Simulation summary

1. MoSnPb (Ima2): mBEEF average volume per atom 21.3 Å³ per atom
2. B2FeIrSr (I-4m2): r2SCAN magnetic moment 0.22 μ_B/atom
3. BaBi2O6Pd (R3): SevenNet-l3i5 (machine-learned potential) softest optical mode frequency at q = 0 (negative if unstable) 71.12 cm^-1
4. Cu2SrTe2 (I4/mmm): MVS calculated electronic band gap 0.99 eV
5. Co2Fe (C2/c): PBEsol ρ 8.995 g cm⁻³, mean nearest-neighbour distance 2.441 Å, a 7.325 Å, lattice constant b 4.307 Å, lattice parameter c 4.762 Å, lattice parameter β (conventional cell) 121.4 °
6. AsBGaSb (Pmm2), pressure: 3 GPa: LDA density of states within about 0.2 eV of the Fermi energy 0.048 states/eV per atom
7. AgAsBa4 (P2/m): r2SCAN+D3(BJ) formation energy -0.54 eV atom⁻¹
8. ditantalum pentoxide (Ta2O5) (Pmmn): DSH calculated electronic band gap 4.92 eV; vs experiment: Ta2O5 (phase not stated): band gap = 3.9 eV